Compound  Case  Functional  Remark  Work function [eV]  Modification-induced work function change, ΔΦ [eV]
clean Rh(111) surface after uptake of 12.1 Cl atoms/nm²  0.75 nm² surface cell  rev-vdW-DF2//r2SCAN+rVV10  a rebuilt layer, which a real surface needn't reach; r2SCAN+rVV10 missed its lab check on level shifts; r2SCAN+rVV10's magnetism here may be an artefact  6.96  1.51